Calculated properties

At the r2SCAN level, ZrTaNb3 (Cmcm) shows a partial DOS of Zr 4d states at E<sub>F</sub> per eV and Zr atom of 1.37, a partial DOS of Ta 5d states at E<sub>F</sub> per eV and Ta atom of 1.15 and a partial DOS of Nb 4d states at E<sub>F</sub> per eV and Nb atom of 1.36. According to r2SCAN, Sr2Ni4SnGe3 (P-4m2) has a partial DOS of Sr 4d states at E<sub>F</sub> per eV and Sr atom of 0.42, a partial DOS of Ni 3d states at E<sub>F</sub> per eV and Ni atom of 0.63, a partial DOS of Sn 5s states at E<sub>F</sub> per eV and Sn atom of 0.040, a partial DOS of Sn 5p states at E<sub>F</sub> per eV and Sn atom of 0.35, a partial DOS of Ge 4s states at E<sub>F</sub> per eV and Ge atom of 0.040 and a partial DOS of Ge 4p states at E<sub>F</sub> per eV and Ge atom of 0.48.